Computed values

HSE06 gives the (001) surface of CaNiGa4 in Pmma (6.8 Å film) (remark: doubtful) a work function of 3.54 eV.

PBEsol predicts that a (11-20) slab of AgBaP in #194 (slab thickness = 6.6 Å) has a surface energy of 0.90 J/m2.

HSE06 predicts that RbY2TlS4 in P-6m2 has a volume of 26.8 Å³/atom.

r2SCAN gives a (010) slab of Au2CsP in #63 (slab thickness = 7.2 Å) an ionization energy of 3.15 eV.

HSE06 gives the (100) surface of InGaNSb in Pmn21 (5.7 Å film) (remark: doubtful: it includes the strain energy of another functional's geometry) a surface energy of 0.44 J/m2.

PBEsol predicts that HgP2 in #33 (remark: doubtful) has a mean electron mass of 0.23 m_e.

PBEsol predicts that CaO3Zn2 in #71 has a volume of 11.5 Å³/atom.

MACE-MPA-0 (machine-learned potential) gives Au7Ge2In in #139 an energy of formation of -0.01 eV/atom.

HSE06 predicts that a (110) slab of AlAuTi in #107 (slab thickness = 6.2 Å) (remark: doubtful: it includes the strain energy of another functional's geometry) has a surface energy of 1.58 J/m2.

PBEsol predicts that a (110) slab of AgCl3Na2 in #139 (slab thickness = 11.1 Å) has a computed band gap of 2.26 eV.

r2SCAN gives a (0001) film of Co2AlGe2 (about 9 Å thick (on the ordered crystal's own axes), with Si for the outermost Ge) a density of states within about 0.2 eV of the Fermi level of 0.295 states/eV per atom.

r²SCAN+SOC predicts that a (100) slab of CaPZr in #129 (slab thickness = 10.3 Å) has a computed band gap of 0.00 eV.

PBEsol gives Zr substituting for Ca in BaCaZnIn in F-43m (1 in 8) (remark: doubtful) a density of states within about 0.4 eV of the Fermi level of 0.727 states/eV per atom.

PBEsol predicts that the (110) surface of V3Ir in Fm-3m (10.5 Å film) has a work function of 4.86 eV.

r2SCAN predicts that Li4NpO5 in #87 has a bulk modulus of 91 GPa.

HSE06 predicts that a (11-20) slab of ordered Ga0.2Al0.8As0.2Sb0.8 in #160 (slab thickness = 4.3 Å) has a computed band gap of 2.09 eV.

PBEsol predicts that a (101) slab of Al3FeMn2 in #123 (slab thickness = 10.8 Å) has a surface energy of 2.42 J/m2.

LDA gives O3PbZr in #14 a computed band gap of 2.91 eV.

r²SCAN+rVV10 gives Hf3InZn2 in #123 a volume of 18.7 Å³/atom.

HSE06 predicts that a (100) slab of Fe7Mn in #65 (slab thickness = 4.2 Å) has a density of states within about 0.2 eV of the Fermi level of 0.296 states/eV per atom, a spin polarisation near the Fermi level of 16.72 % and a largest spin moment on one atom of 4.157 μB.

rMS-RPBEl predicts that Os-site Ru in CsCl-type OsSi (1 of 16 replaced) has a density of states within about 0.4 eV of the Fermi level of 0.140 states/eV per atom.

PBEsol predicts that a neutral Rh vacancy in Mg2RhZr in #216 (supercell of 32 atoms) has a density of states within about 0.4 eV of the Fermi level of 0.781 states/eV per atom.

HSE06 predicts that Se-site S (site 2 of 2) in MgSe in #59 (4.17% S-doped) has a lattice constant a of 4.219 Å, a lattice constant b of 12.96 Å, a lattice constant c of 6.203 Å, a mean distance from the doped site to its 4 nearest neighbours of 2.477 Å and a change in volume per atom of -0.525 %.

SG4 gives Si2Ti2Zr in #127 a density of states within about 0.4 eV of the Fermi level of 0.710 states/eV per atom and an energy of mixing from Ti3Si2 and Zr3Si2 in the P4/mbm structure of 54.62 meV/atom.